Simulation summary

Calculations on Sc2AsSbO8 [Cmmm, no. 65] with r2SCAN+rVV10 yield a calculated smallest direct gap of 1.832 eV.